Simulation summary

With PBEsol on rescaled r2SCAN geometries, we obtain for the S–vacancy complex in Mo [Im-3m, No. 229] (remark: not checked against measurements) a log10 of the vacancies per host atom needed to trap half of the S (100 °C) of -80.6, a log10 of the vacancies per host atom needed to trap half of the S (400 °C) of -45.4 and a log10 of the vacancies per host atom needed to trap half of the S (800 °C) of -29.1.
With RPBE on rescaled r2SCAN geometries, we obtain for S at a vacancy trap on the Ru sublattice of ruthenium silicide RuSi [Pm-3m, No. 221] (remark: not checked against measurements; the small cell strains the interstitial, raising its energy) a log10 of the vacancies per host atom needed to trap half of the S (100 °C) of -47.6, a log10 of the vacancies per host atom needed to trap half of the S (400 °C) of -26.7 and a log10 of the vacancies per host atom needed to trap half of the S (800 °C) of -17.1.
Calculations on S trapped at a vacancy in Cu [Fm-3m] with RPBE on rescaled r2SCAN geometries (remark: not checked against measurements) yield a log10 of the vacancies per host atom needed to trap half of the S (100 °C) of -36.5, a log10 of the vacancies per host atom needed to trap half of the S (400 °C) of -20.7 and a log10 of the vacancies per host atom needed to trap half of the S (800 °C) of -13.4.
Calculations on S at a vacancy trap on the Ni sublattice of intermetallic NiAl [Pm-3m, No. 221] with DFT (r2SCAN) (remark: not checked against measurements) yield a log10 of the vacancies per host atom needed to trap half of the S (100 °C) of -36.7, a log10 of the vacancies per host atom needed to trap half of the S (400 °C) of -20.4 and a log10 of the vacancies per host atom needed to trap half of the S (800 °C) of -12.8.